DFT results

* orthorhombic iridium platinum germanide (IrPtGe2) (#31), +0.8% isotropic strain within the (001) plane: GGA-PBEsol near-Fermi-level density of states (DOS, window half-width ≈ 0.2 eV) 0.155 states/eV per atom, ΔE vs. the undeformed cell 1.829 meV/atom, direction-averaged in-plane stress σ_ip (positive for tension) 2.395 GPa
* monoclinic Sb4P3Cl3 (#8): DFT-LDA near-Fermi-level density of states (DOS, window half-width ≈ 0.2 eV) 0.424 states/eV per atom
* ScTiO3 (R-3c): GGA-PBE near-Fermi-level density of states (DOS, window half-width ≈ 0.2 eV) 0.419 states/eV per atom, spin polarisation in the vicinity of the Fermi level 81.94 %, highest spin magnetic moment among all atomic sites 0.757 μ_B
* Zr2CS MAX phase (#194): r2SCAN meta-GGA near-Fermi-level density of states (DOS, window half-width ≈ 0.2 eV) 0.212 states/eV per atom
* tetragonal Ti2CS2 (#139), +1% isotropic strain within the (001) plane: PBE+D3(BJ) (remark: doubtful) near-Fermi-level density of states (DOS, window half-width ≈ 0.2 eV) 0.273 states/eV per atom
* trigonal hafnium titanium molybdenum nitride (HfTiMoN3) (#156): GGA-PBEsol near-Fermi-level density of states (DOS, window half-width ≈ 0.2 eV) 0.526 states/eV per atom
* monoclinic intermetallic Zr2NiZnAl2 (#12): r2SCAN meta-GGA near-Fermi-level density of states (DOS, window half-width ≈ 0.2 eV) 0.675 states/eV per atom
* orthorhombic tungsten antimonide (WSb2) (#58): DFT-LDA near-Fermi-level density of states (DOS, window half-width ≈ 0.2 eV) 0.811 states/eV per atom
* VTaSe4 (P-6m2): PBE+D3(BJ) near-Fermi-level density of states (DOS, window half-width ≈ 0.2 eV) 0.627 states/eV per atom, spin polarisation in the vicinity of the Fermi level -22.63 %, highest spin magnetic moment among all atomic sites 0.829 μ_B
* NbSe2, sheet, +0.5% biaxial strain in its plane: DFT-LDA near-Fermi-level density of states (DOS, window half-width ≈ 0.2 eV) 0.953 states/eV per atom, ΔE vs. the undeformed cell 0.716 meV/atom, average in-plane stress σ_2D (+ tensile, − compressive) 0.647 N/m
* cubic intermetallic ZnAl (#227): rSCAN (remark: doubtful) near-Fermi-level density of states (DOS, window half-width ≈ 0.2 eV) 0.343 states/eV per atom
* cubic intermetallic LiZnAuSn (#216): r2SCAN meta-GGA near-Fermi-level density of states (DOS, window half-width ≈ 0.2 eV) 0.216 states/eV per atom
* tetragonal iridium nickel silicide (IrNiSi4) (#123): DFT-LDA near-Fermi-level density of states (DOS, window half-width ≈ 0.2 eV) 0.178 states/eV per atom
* L12 NbCo3 (#221): GGA-PBEsol near-Fermi-level density of states (DOS, window half-width ≈ 0.2 eV) 0.936 states/eV per atom, avg. Fermi velocity v_F 2.703 10⁵ m/s
* Hf2ZrCrC4 (C2/m): GGA-PBE near-Fermi-level density of states (DOS, window half-width ≈ 0.2 eV) 0.344 states/eV per atom, spin polarisation in the vicinity of the Fermi level 49.53 %, highest spin magnetic moment among all atomic sites 1.828 μ_B
* rhombohedral intermetallic AgCu2Al2 (#160): GGA-PBE near-Fermi-level density of states (DOS, window half-width ≈ 0.2 eV) 0.307 states/eV per atom